Calculated properties

CrK2OF5 [Cmcm] by r2SCAN+rVV10 -> formation energy -2.83 eV/atom